DFT results

Q: What does r²SCAN give for GaAu5CaGe (#44)?
A: The average distance from Ge to its 7 nearest neighbors is 2.697 Å.

Q: What does r²SCAN give for Fe6Ga4Si3Ge5 (Amm2)?
A: The average distance from Ge to its 7 nearest neighbors is 2.503 Å.